## InGaZnO4 in the amorphous state, O atom (bonded to 1 In, 1 Ga and 2 Zn; to 2 In and 2 Zn without the defect; 3.71 Å from the defect) at an O vacancy holding one H (charge -1; as H on metal; the missing O was bonded to 2 In, 1 Ga and 1 Zn; nearest metals In at 2.1 Å, Ga at 2.1 Å, Zn at 2.2 Å, In at 2.3 Å and Zn at 3.3 Å)
DFT (r2SCAN) results
remark: not checked against measurements; a learned potential made the glass; it may ionize in a larger cell; metals trap two of the electrons, and in HSE06 such forms are almost never as stable as charge +1; without the cell's charged background, about 0.2 eV higher per unit of positive charge; with the core hole its sign may differ
initial-state chemical shift of the O 1s binding energy from its mean in the defect-free film: -0.04 eV
defect-induced initial-state shift in the O 1s binding energy of the same atom: -0.24 eV

## amorphous In-Ga-Zn oxide (In:Ga:Zn = 1:3:2), O atom (bonded to 1 In and 2 Ga; 3.65 Å from the defect) at interstitial H (charge +1; as a hydroxyl; nearest metals Ga at 2.5 Å, In at 2.6 Å, Zn at 2.7 Å, Ga at 2.9 Å and Ga at 3.3 Å)
DFT (r2SCAN) results
remark: not checked against measurements; a learned potential made the glass; without the cell's charged background, about 0.2 eV higher per unit of positive charge; with the core hole its sign may differ
initial-state chemical shift of the O 1s binding energy from its mean in the defect-free film: 0.09 eV
defect-induced initial-state shift in the O 1s binding energy of the same atom: 0.13 eV

## amorphous mixed oxide of indium, gallium and zinc in the atomic proportions 1:3:6, O atom (bonded to 1 Ga and 2 Zn; 3.47 Å from the defect) at an O vacancy holding one H (charge -1; as H on metal; the missing O was bonded to 2 Ga and 2 Zn; nearest metals Ga at 1.3 Å, Zn at 1.8 Å, Zn at 2.0 Å, Zn at 3.1 Å and Ga at 3.6 Å)
DFT (r2SCAN) results
remark: not checked against measurements; a learned potential made the glass; metals trap two of the electrons, and in HSE06 such forms are almost never as stable as charge +1; includes a lasting rearrangement of the glass; without the cell's charged background, about 0.2 eV higher per unit of positive charge; with the core hole its sign may differ
initial-state chemical shift of the O 1s binding energy from its mean in the defect-free film: -0.84 eV
defect-induced initial-state shift in the O 1s binding energy of the same atom: -0.58 eV

## amorphous mixed oxide of indium, gallium and zinc in the atomic proportions 2:1:1, O atom (bonded to 3 In and 1 Ga; to 2 In and 1 Ga without the defect; 3.04 Å from the defect) at an O vacancy holding one H (charge -1; as H on metal; the missing O was bonded to 3 In and 1 Zn; nearest metals Ga at 1.6 Å, In at 1.7 Å, In at 2.4 Å, Zn at 3.0 Å and In at 3.6 Å)
DFT (r2SCAN) results
remark: not checked against measurements; a learned potential made the glass; metals trap two of the electrons, and in HSE06 such forms are almost never as stable as charge +1; without the cell's charged background, about 0.2 eV higher per unit of positive charge; with the core hole its sign may differ
initial-state chemical shift of the O 1s binding energy from its mean in the defect-free film: 0.46 eV
defect-induced initial-state shift in the O 1s binding energy of the same atom: 0.03 eV

## amorphous mixed oxide of indium, gallium and zinc in the atomic proportions 3:1:1, O atom (bonded to 1 In and 2 Ga; 3.60 Å from the defect) at interstitial H (charge +1; as a hydroxyl; nearest metals Ga at 2.4 Å, Zn at 2.7 Å, Zn at 2.8 Å, Zn at 2.9 Å and Ga at 3.0 Å)
DFT (r2SCAN) results
remark: not checked against measurements; a learned potential made the glass; without the cell's charged background, about 0.2 eV higher per unit of positive charge; with the core hole its sign may differ
initial-state chemical shift of the O 1s binding energy from its mean in the defect-free film: -0.25 eV
defect-induced initial-state shift in the O 1s binding energy of the same atom: 0.20 eV

## amorphous indium-gallium oxide (3:1 In:Ga), O atom (bonded to 2 In and 1 Ga; 2.67 Å from the defect) at interstitial H (charge +1; as a hydroxyl; nearest metals In at 2.7 Å, In at 2.8 Å, In at 2.8 Å, In at 3.0 Å and In at 3.0 Å)
DFT (r2SCAN) results
remark: not checked against measurements; a learned potential made the glass; includes a lasting rearrangement of the glass; without the cell's charged background, about 0.2 eV higher per unit of positive charge; with the core hole its sign may differ
initial-state chemical shift of the O 1s binding energy from its mean in the defect-free film: 0.10 eV
defect-induced initial-state shift in the O 1s binding energy of the same atom: 0.34 eV

## amorphous indium-zinc oxide (1:3 In:Zn), O atom (bonded to 2 In and 1 Zn; 2.82 Å from the defect) at an O vacancy (charge 0; the missing O was bonded to 4 Zn; nearest metals Zn at 1.5 Å, Zn at 1.9 Å, Zn at 2.2 Å, Zn at 2.3 Å and Zn at 3.3 Å)
DFT (r2SCAN) results
remark: not checked against measurements; a learned potential made the glass; includes a lasting rearrangement of the glass; with the core hole its sign may differ
initial-state chemical shift of the O 1s binding energy from its mean in the defect-free film: -0.20 eV
defect-induced initial-state shift in the O 1s binding energy of the same atom: 0.10 eV

## amorphous In-Ga-Zn oxide (In:Ga:Zn = 1:1:2), O atom (bonded to 2 Ga and 1 Zn; 2.60 Å from the defect) at interstitial H (charge -1; as H on metal; nearest metals Zn at 1.8 Å, In at 1.9 Å, Zn at 2.9 Å, Ga at 3.0 Å and Zn at 3.2 Å)
DFT (r2SCAN) results
remark: not checked against measurements; a learned potential made the glass; usually not the lowest form at this charge; without the cell's charged background, about 0.2 eV higher per unit of positive charge; with the core hole its sign may differ
initial-state chemical shift of the O 1s binding energy from its mean in the defect-free film: -0.11 eV
defect-induced initial-state shift in the O 1s binding energy of the same atom: -0.23 eV

## In2O3 in the amorphous state, O atom (bonded to 4 In; 2.61 Å from the defect) at an O vacancy holding one H (charge -1; as H on metal; the missing O was bonded to 3 In; nearest metals In at 1.4 Å, In at 1.9 Å, In at 2.3 Å, In at 3.1 Å and In at 3.8 Å)
DFT (r2SCAN) results
remark: not checked against measurements; a learned potential made the glass; metals trap two of the electrons, and in HSE06 such forms are almost never as stable as charge +1; without the cell's charged background, about 0.2 eV higher per unit of positive charge; with the core hole its sign may differ
initial-state chemical shift of the O 1s binding energy from its mean in the defect-free film: 0.11 eV
defect-induced initial-state shift in the O 1s binding energy of the same atom: -0.14 eV

## amorphous mixed oxide of indium, gallium and zinc in the atomic proportions 5:1:6, O atom (bonded to 1 In and 3 Zn; 3.73 Å from the defect) at interstitial H (charge -1; as a hydroxyl; nearest metals Zn at 2.4 Å, Ga at 2.5 Å, Zn at 2.6 Å, In at 2.8 Å and In at 3.0 Å)
DFT (r2SCAN) results
remark: not checked against measurements; a learned potential made the glass; it may ionize in a larger cell; metals trap two of the electrons, and in HSE06 such forms are almost never as stable as charge +1; without the cell's charged background, about 0.2 eV higher per unit of positive charge; with the core hole its sign may differ
initial-state chemical shift of the O 1s binding energy from its mean in the defect-free film: 0.34 eV
defect-induced initial-state shift in the O 1s binding energy of the same atom: 0.28 eV

## amorphous In-Ga oxide (In:Ga = 1:2), O atom (bonded to 2 In and 1 Ga; 3.92 Å from the defect) at an O vacancy (charge +2; the missing O was bonded to 1 In and 2 Ga; nearest metals Ga at 2.1 Å, In at 2.1 Å, Ga at 2.2 Å, Ga at 2.6 Å and Ga at 3.4 Å)
DFT (r2SCAN) results
remark: not checked against measurements; a learned potential made the glass; includes a lasting rearrangement of the glass; without the cell's charged background, about 0.2 eV higher per unit of positive charge; with the core hole its sign may differ
initial-state chemical shift of the O 1s binding energy from its mean in the defect-free film: -0.17 eV
defect-induced initial-state shift in the O 1s binding energy of the same atom: 0.28 eV

## amorphous In-Zn oxide (In:Zn = 1:2), O atom (bonded to 2 In and 1 Zn; 2.57 Å from the defect) at an O vacancy (charge 0; the missing O was bonded to 3 In and 1 Zn; nearest metals In at 1.2 Å, Zn at 2.1 Å, In at 2.3 Å, In at 3.1 Å and In at 3.2 Å)
DFT (r2SCAN) results
remark: not checked against measurements; a learned potential made the glass; the structure isn't a minimum in HSE06; with the core hole its sign may differ
initial-state chemical shift of the O 1s binding energy from its mean in the defect-free film: -0.29 eV
defect-induced initial-state shift in the O 1s binding energy of the same atom: 0.17 eV

## amorphous indium-gallium oxide (2:1 In:Ga), O atom (bonded to 3 In and 1 Ga; 3.43 Å from the defect) at interstitial H (charge +1; as a hydroxyl; nearest metals Ga at 2.5 Å, Ga at 2.6 Å, Ga at 2.6 Å, In at 2.8 Å and In at 2.9 Å)
DFT (r2SCAN) results
remark: not checked against measurements; a learned potential made the glass; without the cell's charged background, about 0.2 eV higher per unit of positive charge; with the core hole its sign may differ
initial-state chemical shift of the O 1s binding energy from its mean in the defect-free film: 0.13 eV
defect-induced initial-state shift in the O 1s binding energy of the same atom: -0.27 eV

## amorphous In-Ga-Zn oxide (In:Ga:Zn = 2:2:1), O atom (bonded to 1 In, 2 Ga and 1 Zn; to 1 In and 2 Zn without the defect; 2.57 Å from the defect) at interstitial H (charge -1; as H on metal; nearest metals Zn at 1.6 Å, In at 2.0 Å, In at 3.3 Å, Ga at 3.4 Å and In at 3.6 Å)
DFT (r2SCAN) results
remark: not checked against measurements; a learned potential made the glass; usually not the lowest form at this charge; includes a lasting rearrangement of the glass; without the cell's charged background, about 0.2 eV higher per unit of positive charge; with the core hole its sign may differ
initial-state chemical shift of the O 1s binding energy from its mean in the defect-free film: -0.40 eV
defect-induced initial-state shift in the O 1s binding energy of the same atom: -0.05 eV

## amorphous mixed oxide of indium, gallium and zinc in the atomic proportions 4:2:3, O atom (neighbours Zn at 2.02 Å (which has 5 O), In at 2.09 Å (4 O), In at 2.32 Å (5 O), In at 2.33 Å (5 O); 2.53 Å from the defect) at an O vacancy (charge +2; the missing O was bonded to 1 In, 1 Ga and 1 Zn; nearest metals Zn at 2.1 Å, Ga at 2.4 Å, In at 2.5 Å, In at 3.0 Å and Zn at 3.0 Å)
DFT (r2SCAN) results
remark: not checked against measurements; a learned potential made the glass; without the cell's charged background, about 0.2 eV higher per unit of positive charge; with the core hole its sign may differ
initial-state chemical shift of the O 1s binding energy from its mean in the defect-free film: 0.54 eV
defect-induced initial-state shift in the O 1s binding energy of the same atom: 0.39 eV

## amorphous indium-zinc oxide (2:1 In:Zn), O atom (bonded to 1 In and 3 Zn; 3.24 Å from the defect) at an O vacancy (charge +2; the missing O was bonded to 3 In; nearest metals In at 2.2 Å, In at 2.4 Å, In at 2.6 Å, In at 3.2 Å and Zn at 3.3 Å)
DFT (r2SCAN) results
remark: not checked against measurements; a learned potential made the glass; without the cell's charged background, about 0.2 eV higher per unit of positive charge; with the core hole its sign may differ
initial-state chemical shift of the O 1s binding energy from its mean in the defect-free film: 0.35 eV
defect-induced initial-state shift in the O 1s binding energy of the same atom: 0.13 eV

## amorphous gallium-zinc oxide (5:1 Ga:Zn), O atom (bonded to 2 Ga and 1 Zn; 2.64 Å from the defect) at interstitial H (charge -1; as H on metal; nearest metals Ga at 1.6 Å, Ga at 2.4 Å, Ga at 2.9 Å, Ga at 3.0 Å and Zn at 3.1 Å)
DFT (r2SCAN) results
remark: not checked against measurements; a learned potential made the glass; usually not the lowest form at this charge; without the cell's charged background, about 0.2 eV higher per unit of positive charge; with the core hole its sign may differ
initial-state chemical shift of the O 1s binding energy from its mean in the defect-free film: -0.21 eV
defect-induced initial-state shift in the O 1s binding energy of the same atom: -0.04 eV

## amorphous mixed oxide of indium, gallium and zinc in the atomic proportions 1:1:4, O atom (bonded to 1 In, 1 Ga and 2 Zn; 2.85 Å from the defect) at interstitial H (charge +1; as a hydroxyl; nearest metals Zn at 2.3 Å, Ga at 2.4 Å, Ga at 2.7 Å, Zn at 2.8 Å and Zn at 3.2 Å)
DFT (r2SCAN) results
remark: not checked against measurements; a learned potential made the glass; includes a lasting rearrangement of the glass; without the cell's charged background, about 0.2 eV higher per unit of positive charge; with the core hole its sign may differ
initial-state chemical shift of the O 1s binding energy from its mean in the defect-free film: -0.26 eV
defect-induced initial-state shift in the O 1s binding energy of the same atom: -0.30 eV

## amorphous mixed oxide of indium, gallium and zinc in the atomic proportions 2:1:2, O atom (bonded to 3 In; 2.72 Å from the defect) at an O vacancy (charge +2; the missing O was bonded to 2 In and 1 Zn; nearest metals In at 2.3 Å, In at 2.4 Å, Zn at 2.8 Å, In at 2.8 Å and In at 3.1 Å)
DFT (r2SCAN) results
remark: not checked against measurements; a learned potential made the glass; without the cell's charged background, about 0.2 eV higher per unit of positive charge; with the core hole its sign may differ
initial-state chemical shift of the O 1s binding energy from its mean in the defect-free film: 0.01 eV
defect-induced initial-state shift in the O 1s binding energy of the same atom: 0.16 eV

## amorphous mixed oxide of indium, gallium and zinc in the atomic proportions 3:1:2, O atom (bonded to 2 In, 1 Ga and 1 Zn; 3.39 Å from the defect) at an O vacancy (charge +2; the missing O was bonded to 2 In and 1 Ga; nearest metals Ga at 2.4 Å, In at 2.6 Å, Ga at 3.2 Å, In at 3.3 Å and Zn at 3.4 Å)
DFT (r2SCAN) results
remark: not checked against measurements; a learned potential made the glass; without the cell's charged background, about 0.2 eV higher per unit of positive charge; with the core hole its sign may differ
initial-state chemical shift of the O 1s binding energy from its mean in the defect-free film: 0.58 eV
defect-induced initial-state shift in the O 1s binding energy of the same atom: 0.08 eV

## amorphous mixed oxide of indium, gallium and zinc in the atomic proportions 2:1:3, O atom (bonded to 2 In and 1 Zn; 3.09 Å from the defect) at interstitial H (charge -1; as H on metal; nearest metals Zn at 1.6 Å, Zn at 1.9 Å, Zn at 2.1 Å, Zn at 2.3 Å and Zn at 3.0 Å)
DFT (r2SCAN) results
remark: not checked against measurements; a learned potential made the glass; usually not the lowest form at this charge; without the cell's charged background, about 0.2 eV higher per unit of positive charge; with the core hole its sign may differ
initial-state chemical shift of the O 1s binding energy from its mean in the defect-free film: -0.91 eV
defect-induced initial-state shift in the O 1s binding energy of the same atom: -0.04 eV

## amorphous Ga2O3, O atom (bonded to 3 Ga; 3.43 Å from the defect) at an O vacancy (charge +2; the missing O was bonded to 2 Ga; nearest metals Ga at 2.4 Å, Ga at 2.7 Å, Ga at 3.0 Å, Ga at 3.3 Å and Ga at 3.5 Å)
DFT (r2SCAN) results
remark: not checked against measurements; a learned potential made the glass; without the cell's charged background, about 0.2 eV higher per unit of positive charge; with the core hole its sign may differ
initial-state chemical shift of the O 1s binding energy from its mean in the defect-free film: 0.08 eV
defect-induced initial-state shift in the O 1s binding energy of the same atom: 0.02 eV

## amorphous In-Ga-Zn oxide (In:Ga:Zn = 5:1:3), O atom (bonded to 3 In; 3.93 Å from the defect) at interstitial H (charge +1; as a hydroxyl; nearest metals Zn at 2.3 Å, In at 2.6 Å, In at 2.7 Å, In at 2.8 Å and In at 2.9 Å)
DFT (r2SCAN) results
remark: not checked against measurements; a learned potential made the glass; without the cell's charged background, about 0.2 eV higher per unit of positive charge; with the core hole its sign may differ
initial-state chemical shift of the O 1s binding energy from its mean in the defect-free film: -0.58 eV
defect-induced initial-state shift in the O 1s binding energy of the same atom: 0.33 eV

## amorphous mixed oxide of indium, gallium and zinc in the atomic proportions 10:1:1, O atom (bonded to 2 In and 1 Ga; 3.75 Å from the defect) at interstitial H (charge -1; as a hydroxyl; nearest metals In at 2.4 Å, In at 2.5 Å, In at 2.5 Å, In at 2.6 Å and In at 3.1 Å)
DFT (r2SCAN) results
remark: not checked against measurements; a learned potential made the glass; it may ionize in a larger cell; metals trap two of the electrons, and in HSE06 such forms are almost never as stable as charge +1; includes a lasting rearrangement of the glass; without the cell's charged background, about 0.2 eV higher per unit of positive charge; with the core hole its sign may differ
initial-state chemical shift of the O 1s binding energy from its mean in the defect-free film: 0.40 eV
defect-induced initial-state shift in the O 1s binding energy of the same atom: 0.24 eV

## amorphous mixed oxide of indium, gallium and zinc in the atomic proportions 4:1:1, O atom (bonded to 1 In, 1 Ga and 1 Zn; to 3 In and 1 Ga without the defect; 2.33 Å from the defect) at an O vacancy holding one H (charge -1; as H on metal; the missing O was bonded to 3 In and 1 Ga; nearest metals In at 1.6 Å, In at 1.7 Å, In at 2.5 Å, In at 3.3 Å and In at 3.4 Å)
DFT (r2SCAN) results
remark: not checked against measurements; a learned potential made the glass; it may ionize in a larger cell; metals trap two of the electrons, and in HSE06 such forms are almost never as stable as charge +1; without the cell's charged background, about 0.2 eV higher per unit of positive charge; with the core hole its sign may differ
initial-state chemical shift of the O 1s binding energy from its mean in the defect-free film: -0.89 eV
defect-induced initial-state shift in the O 1s binding energy of the same atom: -0.86 eV

## amorphous mixed oxide of indium, gallium and zinc in the atomic proportions 2:3:1, O atom (bonded to 2 Ga and 1 Zn; to 2 Ga and 2 Zn without the defect; 2.46 Å from the defect) at an O vacancy holding one H (charge +1; as H on metal; the missing O was bonded to 1 In, 2 Ga and 1 Zn; nearest metals Ga at 2.0 Å, Ga at 2.2 Å, Zn at 2.2 Å, In at 2.6 Å and Ga at 2.9 Å)
DFT (r2SCAN) results
remark: not checked against measurements; a learned potential made the glass; includes a lasting rearrangement of the glass; without the cell's charged background, about 0.2 eV higher per unit of positive charge; with the core hole its sign may differ
initial-state chemical shift of the O 1s binding energy from its mean in the defect-free film: 0.23 eV
defect-induced initial-state shift in the O 1s binding energy of the same atom: -0.49 eV